## Mg$_{2}$CdZn$_{3}$O$_{6}$ (space group R3, rhombohedral)
HSE06+D3(BJ) results
remark: doubtful: it includes the strain energy of another functional's geometry
energy of mixing from MgZnO2 and CdZnO2 in the P3m1 structure: -7.491 meV/atom